formula & system & theory & remark & quadrupole coupling C_Q of ¹⁷O [MHz] \\
\hline
glassy InGaZnO$_4$ & O atom (bonded to 2 In and 1 Zn at 1.91 to 2.11 Å), melt-quench model no. 4, without defects & HSE06 on r2SCAN geometries & such values missed their lab check; a learned potential made the glass & 3.54 \\